Computed values

[DFT-r2SCAN] Hf₃NbZn₈ (P3m1): mean Bader basin volume V_Bader of Hf = 16.3 Å^3, mean Bader basin volume V_Bader of Nb = 18.2 Å^3, mean Bader basin volume V_Bader of Zn = 15.3 Å^3
[DFT-r2SCAN] RhPd₂Sn₄ (R-3m): mean Bader basin volume V_Bader of Rh = 19.9 Å^3, mean Bader basin volume V_Bader of Pd = 20.3 Å^3, mean Bader basin volume V_Bader of Sn = 21.4 Å^3
[DFT-r2SCAN] Na₂In₂(HPO₄)₄·H₂O (P-1): mean Bader basin volume V_Bader of Na = 8.9 Å^3, mean Bader basin volume V_Bader of In = 11.3 Å^3, mean Bader basin volume V_Bader of H = 1.8 Å^3, mean Bader basin volume V_Bader of P = 2.8 Å^3, mean Bader basin volume V_Bader of O = 16.6 Å^3
[r²SCAN+rVV10] C₈H₅ClIN₃ (Pna2₁): mean Bader basin volume V_Bader of C = 10.4 Å^3, mean Bader basin volume V_Bader of H = 6.8 Å^3, mean Bader basin volume V_Bader of N = 12.7 Å^3, mean Bader basin volume V_Bader of I = 44.1 Å^3, mean Bader basin volume V_Bader of Cl = 30.3 Å^3